DFT results

crystal  symmetry  theory  magnetic moment per atom [Bohr magnetons per atom]
In3TaS4  I-43m, no. 217  r²SCAN+rVV10  0.00
Li2CuAuO4  Fmmm, no. 69  r2SCAN meta-GGA  0.00